Computed values

Task: estimate the rev-vdW-DF2 result for SiH3 on Ru/Si-terminated RuSi(110) (CsCl type) with 12.3 O/nm² precoverage (supercell area of 0.97 nm²) (remark: the surface itself rearranges; the layer rearranges into a lower form than its reference; the search may have missed a lower arrangement of the layer; may include a further rebuilding of the surface).
Answer: d_min(Si–Ru), adsorbate Si to surface Ru 2.54 Å and internal Si-H bond length of the adsorbate 1.50 Å